First-principles data

- ordered Sn0.25Si0.25Ge0.5 [#156]: PBEsol energy of formation 0.11 eV/atom
- ScAsO4 [I-4]: PBEsol energy of formation -2.20 eV/atom
- SnAl4 [I4/mmm]: PBE volume 19.1 Å³/atom
- YRuB [#189], at the lattice parameters of ScRuB: PBEsol mean distance to the nearest neighbour 2.383 Å, mean distance from the Y site to its 11 nearest neighbours 2.651 Å
- Al3AsSb2 [#156]: PBE (remark: without LO-TO splitting) top optical phonon 344 cm-1
- SnCl4 [#13]: r2SCAN+D3(BJ) mean distance from the Sn site to its 6 nearest neighbours 2.475 Å
- ordered TiS1.5Se0.5, sheet: PW91 (remark: doubtful) density of states within about 0.2 eV of the Fermi level 0.157 states/eV per atom
- α-NaS, at 0.5 gigapascals: HSE06@PBE calculated band gap 1.87 eV
- NiW2 [Fm-3m]: PBE energy of formation 0.78 eV/atom
- BaAl2HfO6 [#155]: PET-OMAD-S (machine-learned potential) volume 10.8 Å³/atom
- K2PbGeO4 [#5]: SevenNet-0 (machine-learned potential) volume 18.8 Å³/atom
- hexagonal GeSb4Te7 [P-3m1], +2% biaxial strain in the (0001) plane, other dimensions held: rev-vdW-DF2 mean distance to the nearest neighbour 3.062 Å, shortest distance from Sb to its first shell of neighbours 3.050 Å, longest distance from Sb to its first shell of neighbours 3.227 Å